{"formula": "VZrHf2N4", "sg": "P-6m2", "case": "on the lattice of Hf2ZrTiN4", "xc": "PBEsol", "ab-plane electron-phonon resistivity at 300 K [uOhm cm]": 142.4, "phonon-induced electrical resistivity in the c direction at 300 K [uOhm cm]": 50.96, "electron-phonon coupling constant λ": 1.093, "conduction-electron mean free path at 300 K [nm]": 1.641}
{"formula": "InGa3SbAs3", "sg": "Amm2", "case": "at 2 GPa", "xc": "TASK", "calculated Eg (direct) [eV]": 1.011}
{"formula": "RbPbI3", "sg": "I4/mcm", "case": "on the lattice of CsPbI3", "xc": "LDA", "minimum optical phonon frequency ω_min at the Γ point (imaginary modes negative) [cm^-1]": -25.88}
{"formula": "MgKRbCl4", "sg": "I4mm", "xc": "HSE06+BSE", "binding energy Eb of the lowest-energy direct exciton [eV]": 1.186, "energy of the lowest optically active exciton [eV]": 5.297, "n_BSE(589 nm)": 1.753}
{"formula": "Mo3Ni", "sg": "Pm-3n", "xc": "MACE-MPA-0 (machine-learned potential)", "minimum optical phonon frequency ω_min at the Γ point (imaginary modes negative) [cm^-1]": 89.06}
{"formula": "Zn4CaSe4Te", "sg": "Imm2", "case": "+4.5% shear strain between [100] and [010]", "xc": "r2SCAN", "calculated Eg [eV]": 1.50}
{"formula": "AuFeBa2N", "sg": "P4/mmm", "xc": "r2SCAN", "minimum optical phonon frequency ω_min at the Γ point (imaginary modes negative) [cm^-1]": 42.20}
{"formula": "Mo2HfN2", "sg": "Immm", "xc": "r2SCAN", "formation energy [eV per atom]": -0.74}
{"formula": "Zn2Ca2OSe2F2", "sg": "I4/mmm", "xc": "r2SCAN", "minimum optical phonon frequency ω_min at the Γ point (imaginary modes negative) [cm^-1]": -68.17, "relative permittivity εr (electronic contribution, averaged over directions)": 4.893, "long-wavelength refractive index n∞ averaged over polarisation directions": 2.212}
{"formula": "MgSr5O6", "sg": "C2/m", "xc": "r2SCAN+D3(BJ)-ATM", "remark": "doubtful", "me* [mₑ]": 0.55}
{"formula": "CaZrO3", "sg": "R3c", "xc": "WC", "calculated Eg (direct) [eV]": 4.512}
{"formula": "ordered Cd0.2Zn0.8S0.8Te0.2", "sg": "R3m", "xc": "r2SCAN", "length of lattice vector a [Å]": 3.977, "length of lattice vector c [Å]": 49.09, "volumetric mass density [g/cc]": 4.666, "mean nearest-neighbour (NN) spacing [Å]": 2.382}